Simulation summary

We ran r²SCAN+rVV10 on the reaction Sr-O + NH3 → Sr-NH2 + H-O of one molecule with one Sr-O bond in glassy SrTiO3 (at one 2.5 Å bond picked as typical, with the attacked Sr bonded to 8 O, and the leaving O to 1 Ti and 3 Sr at angles of 94°, 106° and 114° to the bond, before the molecule comes) (remark: a learned potential made the glass) and found that its net atomic charge on the attacked Sr (Bader) is 1.59 e and its partial charge (Bader) on the leaving O is -1.28 e.